Simulation summary

r2SCAN+rVV10 run on polar orthorhombic (Pca21) ZrO2 with Gd on 12.5% of the cation sites and compensating vacancies on 3.12% of the O sites, clamped to the polar phase's (001) plane at 0% biaxial strain, in its own lowest orientation, one quasi-random Zr28Gd4O62 cell finished: effective coordination number of Gd = 6.9, mean bond length of Gd = 2.331 Å, effective coordination number of Zr = 6.5, mean bond length of Zr = 2.137 Å, effective coordination number of O = 3.3, mean bond length of O = 2.150 Å